Computed values

transition-state theory on PBEsol with r²SCAN+rVV10's prefactor gives a single Hf adatom at an A step (with a square microfacet) of Ir(111) (remark: the same calculation in r2SCAN+rVV10 missed its lab check on barriers) a terrace hopping rate per path at 25 °C of 59000 s⁻¹, a terrace hopping rate per path at 100 °C of 1.9e+06 s⁻¹, a terrace hopping rate per path at 250 °C of 1e+08 s⁻¹ and a terrace hopping rate per path at 400 °C of 9.5e+08 s⁻¹.
PBE0-D3(BJ)//ωB97X-D3(BJ) predicts that gaseous Mo(OC6H5)(N(CH3)2)3 has a spin-state energy of the triplet with respect to the singlet of 18.3 kJ mol⁻¹.
DFT (r2SCAN) gives a Fe(Si) center in 3C-silicon carbide (M_tot = 2 μ_B at q = +2, M_tot = 1 μ_B at q = +1) (remark: the spin is unsure; one charge would lose its carrier to a band; such energies were too low in their lab check) a vertical transition energy for radiative electron capture, initial charge state +2 of 1.58 eV and a vertical absorption energy for exciting a valence band electron to the defect at charge +2 of 0.14 eV.
transition-state theory on HSE06-D3(BJ)//r²SCAN+rVV10 gives the etch step PF3(g) → F (on 1 In) + PF2 (on 1 P) (PF3 breaking its P-F bond) on clean InP(110) surface (periodic surface cell, 1.47 nm² in area) (remark: not checked against measurements; the saddle may be that of another motion) a log10 of the rate per empty site in s⁻¹ for gas-phase reactant at 1 Torr crossing the barrier at 25 °C of -0.1, a log10 of the rate per empty site in s⁻¹ for gas-phase reactant at 1 Torr crossing the barrier at 250 °C of 0.6, a log10 of the rate per empty site in s⁻¹ for gas-phase reactant at 1 Torr crossing the barrier at 600 °C of 1.1, a log10 k_ads→TS (s⁻¹) at 25 °C, adsorbed state as reactant of 3.0, a log10 k_ads→TS (s⁻¹) at 250 °C, adsorbed state as reactant of 6.9 and a log10 k_ads→TS (s⁻¹) at 600 °C, adsorbed state as reactant of 9.0.
LAK on r²SCAN geometries gives an O atom (bonded to 1 Ga and 2 Zn; 3.65 Å from the defect) at interstitial H (charge +1; as a hydroxyl; nearest metals Zn at 2.3 Å, Zn at 2.3 Å, Ga at 2.4 Å, Zn at 2.5 Å and Ga at 3.0 Å) in Ga-Zn-O in the amorphous phase (Ga:Zn at. ratio 1:1) (remark: such values missed their lab check; a learned potential made the glass) a ¹⁷O quadrupole coupling C_Q (eQV_zz/h) of 5.77 MHz.
transition-state theory with Eckart tunneling on PW6B95-D3(BJ)//ωB97X-D3(BJ) gives the gas-phase ligand exchange Ir(acac)(cod) + AlCl3 → Ir(cod)Cl + Al(acac)Cl2 (acac: acetylacetonate, cod: 1,5-cyclooctadiene) (remark: not checked against measurements; a lower saddle may exist; overstated, as the saddle lies below the reactants) a log10 of the bimolecular rate constant in cm³/(molecule·s) at 100 °C (high-pressure limit) of -12.7, a log10 of the bimolecular rate constant in cm³/(molecule·s) at 200 °C (high-pressure limit) of -13.3, a log10 of the bimolecular rate constant in cm³/(molecule·s) at 300 °C (high-pressure limit) of -13.7 and a log10 of the bimolecular rate constant in cm³/(molecule·s) at 400 °C (high-pressure limit) of -13.9.
hybrid DFT (HSE06) gives N on O's site in amorphous Ga-Zn oxide (Ga:Zn = 2:1) (mean over 8 sites with 2 Ga + 1 Zn around the defect's anion, Fermi level at the conduction band minimum, against ½N2 and ½O2) (remark: a learned potential made the glass; not checked against measurements, and a related check on crystals missed; a single hole may be bound too weakly) an energy of formation for charge state 0 of 4.65 eV.
r²SCAN molecular dynamics gives one impact of a neutral 5 eV Cl atom on unsupported monolayer graphene (incidence ⊥ surface, two top-layer C atoms 1.10 and 1.11 Å off the incident axis, slab T = 0 K, depth from the top host atom (+ below, − above)) (remark: one trajectory, not a mean) a potential energy change at 122.1 fs of 2.31 eV.